DFT results

compound; symmetry; method; bulk modulus B [GPa]
ReWTaHf3B4; Pm; r2SCAN meta-GGA; 251
MgSn2WO6; R3; r2SCAN meta-GGA; 28
Sn2Au2MgLi; P-4m2; DFT (PBEsol); 70
Pt4Mg4GeSb3; P-43m; r2SCAN+rVV10; 109